Simulation summary

film of monoclinic Al2O3(100) on cubic Ge(110), fit 2
functional: r2SCAN+rVV10
interfacial work of separation: 0.313 J/m2
shortest film–substrate distance: 2.98 Å
interface dipole: 0.259 eV